{"compound": "AuH₄CoO₄", "space_group": "#2", "system": "2D sheet, 1 ML", "method": "rVV10", "remark": "doubtful: the cells may differ in a second way, such as a distortion that only some of them made, so their differences needn't come from the stated change", "formation energy from the elements [eV per atom]": -0.81}
{"compound": "vanadium nitride", "space_group": "#216", "method": "PBE", "calculated band gap [eV]": 0.00, "expt.": "VN (NaCl type, Fm-3m): band gap = 0 eV (a metal, no gap)"}